{"formula": "Li2ClBr", "sg": "P4/mmm", "xc": "MACE-MPA-0 (machine-learned potential)", "volume [Å³ per atom]": 19.2}